First-principles data

Sn2S3 (P63/mmc) by vdW-DF-cx -> theoretical band gap 0.00 eV [lab value: Sn2S3 (Pnma): band gap = 1.1 eV]
anatase titanium(IV) oxide (I4_1/amd) by HSE06+D3 -> theoretical band gap 3.70 eV [lab value: band gap = 3.2 eV (anatase, bulk value)]
NiLu2P2 (P-4m2) by r2SCAN meta-GGA -> theoretical band gap 0.00 eV
TiOF (P21/c) by r²SCAN+rVV10 -> theoretical band gap 0.00 eV
Lu2Sc2SiBiTe2 (Cmmm) by r2SCAN meta-GGA -> theoretical band gap 0.00 eV
BiBaLi2F6 (Fm-3m) by r2SCAN meta-GGA -> theoretical band gap 0.00 eV
CdSb2Te4 (R-3m) by HSE06 hybrid DFT -> theoretical band gap 0.53 eV
samarium metaborate (SmB3O6) (C2/c) by HSE06 hybrid DFT (remark: 4f levels left out) -> theoretical band gap 7.45 eV
Tm9Ca4H4O8F15 (P2_1/m) by r2SCAN meta-GGA (remark: 4f levels left out) -> theoretical band gap 4.20 eV
LiPdAs (P63/mmc) by r2SCAN meta-GGA -> theoretical band gap 0.00 eV
chalcopyrite lithium aluminum ditelluride by HSE06 hybrid DFT -> theoretical band gap 3.08 eV
PtTe (P6_3/mmc) by r²SCAN+rVV10 -> theoretical band gap 0.00 eV [lab value: PtTe (orthorhombic): band gap = 0 eV (a metal, no gap)]